Compound & Symmetry & Case & Functional & Remark & Result \\
\hline
ordered WS1.5Se0.5 & P3m1, No. 156 & As substituting for Se (As_Se), 1 out of 4 & revPBE & - & calculated max. energy gap near EF 0.850 eV; calculated HOMO-LUMO gap 0.000 eV \\
BiSb3Se6 & Cm, No. 8 & neutral antisite Bi on the Se sublattice (Bi_Se) (site 6 of 6), periodic cell with 30 atoms & PBE+D3(BJ) & - & average outward relaxation of the first-neighbor shell around the defect 0.066 angstrom; maximum host-atom displacement 0.131 angstrom \\
ZnAuP3 & C2/m, No. 12 & - & vdW-DF-C09 & - & density of states within about 0.4 eV of the Fermi energy 0.257 states/eV per atom \\
rock-salt HfN & Fm-3m & (001) surface, 9.1 Å film & DFT (PBEsol) & - & surface energy per unit area 1.80 J/m2 \\
NbTiC2 & R-3m, No. 166 & (11-20) facet, 9.3 Å thick & DFT (PBE) & - & density of states within about 0.2 eV of the Fermi energy 0.360 states/eV per atom \\
Na3AlGeSe & Ima2 & (010) surface, 13.8 Å film & HSE06@PBE & - & conduction band minimum below the vacuum level 1.91 eV \\
ZrMgO3 & R-3, No. 148 & - & DFT (LDA) & - & volume per atom 11.3 A^3/atom \\
A-type Sc2O3 & - & (0001) facet, 5.6 Å thick & DFT (PBE) & doubtful: it includes the strain energy of another functional's geometry & surface energy per unit area 0.39 J/m2 \\
Ir3CrSi4 & R3, No. 146 & - & DFT (LDA) & - & calculated bandgap energy 0.00 eV \\
AlIn2AsSb2 & Imm2, No. 44 & Ge substituting for Al (Ge_Al), biaxial ε∥ = -4.5% on (001) ≡ {001}_tet, doping level 1/5 & DFT (PBE) & - & a-axis lattice constant 4.270 angstrom; length of lattice vector b 4.308 angstrom; unit cell dimension c 20.02 angstrom; ⟨dNN⟩ (dopant site, 4-fold coordination) 2.638 angstrom; change in average atomic volume 0.552 % \\
TiNiGeV & Pmn2_1, No. 31 & (100) facet, 4.2 Å thick & DFT (PBEsol) & - & E_vac − EF 4.64 eV \\
CdI2-type GeI2 & P-3m1, No. 164 & two-dimensional crystal, 4 monolayers & PBE0@PBE & - & ionization potential (IP) 6.50 eV \\
baddeleyite-type HfO2 & - & neutral Hf monovacancy (V_Hf), periodic cell with 24 atoms & DFT (PBE) & - & average outward relaxation of the first-neighbor shell around the defect 0.188 angstrom; maximum host-atom displacement 0.329 angstrom \\
B2AlAsSb2 & P3m1, No. 156 & (11-20) facet, 5.7 Å thick & DFT (PBE) & doubtful: it includes the strain energy of another functional's geometry & surface energy per unit area 0.88 J/m2 \\
FeCo & - & (010)-oriented slab, approximately 10 Å thick, {110} in cubic notation, with tungsten replacing the outermost iron & DFT (PBE) & - & nearest-neighbor distance averaged over all atoms 2.450 angstrom; thickness between the outermost atoms 8.373 angstrom; distance from a substituent to the closest unsubstituted atom of the slab 2.453 angstrom \\
CuCd3Th8 & P422, No. 89 & Ga substituting for Cd (Ga_Cd) (site 3 of 3), 1 out of 6 & DFT (r2SCAN) & - & density of states within about 0.4 eV of the Fermi energy 1.097 states/eV per atom \\
ordered MgS0.5Se0.5 & P3m1, No. 156 & (11-20) facet, 8.3 Å thick & DFT (PBE) & - & ionization potential (IP) 6.30 eV \\
WZnBa2O6 & Fm-3m, No. 225 & neutral antisite Zn on the W sublattice (Zn_W), 40-atom cell, μi = μi(pure element) & DFT (r2SCAN) & - & ΔEf 11.11 eV \\
LaRu3B2 & P6/mmm & - & DFT (PBEsol) & - & density of states within about 0.4 eV of the Fermi energy 0.752 states/eV per atom; G_Hill 104.3 GPa; Hill Young's modulus EH 271.7 GPa; single-crystal elastic constant C11 375.8 GPa; single-crystal elastic constant C12 174.4 GPa; single-crystal elastic constant C13 149.3 GPa \\
ordered CaSn0.5Ge0.5 & Amm2, No. 38 & - & SevenNet-0 (machine-learned potential) & - & G_Hill 14.99 GPa; Hill Young's modulus EH 39.92 GPa; isotropic Poisson ratio (VRH) 0.332 \\
ordered Hg0.5Zn0.5S & R3m, No. 160 & (11-20) facet, 8.1 Å thick & HSE06@PBE & - & conduction band minimum below the vacuum level 4.34 eV \\
ordered TlCl0.5Br0.5 & R-3m, No. 166 & - & DFT (r2SCAN) & doubtful: it includes the strain energy of another functional's geometry & formation energy from the elements -1.10 eV atom⁻¹ \\
Cr2CuSe4 & I4_1/amd, No. 141 & Fe substituting for Cu (Fe_Cu), 1 out of 4 & PET-OMat-S (machine-learned potential) & - & substitution energy 0.44 eV \\
ordered PtPdGe0.5Si1.5 & Pm, No. 6 & -1.6% biaxial strain in the (001) plane, indexed on the ordered cell & DFT (PBEsol) & - & a-axis lattice constant 5.511 angstrom; length of lattice vector b 3.520 angstrom; unit cell dimension c 6.122 angstrom \\
Mg2Ge3O8 & - & (100)-oriented slab, ~10 Å thick, indexed on the ordered crystal's axes, outermost Mg replaced by Sn & DFT (LDA) & - & ionization potential (IP) 6.39 eV \\
TiHf2S6 & C2/m, No. 12 & two-dimensional crystal, 1 ML & DFT (LDA) & - & ionization potential (IP) 6.28 eV \\
Na2S & Pnma & - & DFT (PBEsol) & - & calculated direct band gap 2.054 eV \\
rutile GeO2 & - & neutral O self-interstitial (O_i), 48-atom host supercell, Ge-rich regime & PET-OMat-S (machine-learned potential) & - & ΔEf 6.13 eV \\
Al & - & substitutional Si (Si_Al), 1 out of 27 & DFT (PBE) & doubtful: it includes the strain energy of another functional's geometry & substitution energy 0.52 eV \\
ordered In0.5Al0.5N & I-42d, No. 122 & (110) facet, 10.0 Å thick & DFT (PBE) & - & conduction band minimum below the vacuum level 4.24 eV \\
WIr & - & (100) film, about 11 Å thick, with Ni for the outermost Ir & DFT (PBEsol) & - & density of states within about 0.2 eV of the Fermi energy 0.780 states/eV per atom \\
GaTlSeTe & R3m, No. 160 & two-dimensional crystal, 1 ML & rev-vdW-DF2 & doubtful & conduction band minimum below the vacuum level 4.19 eV \\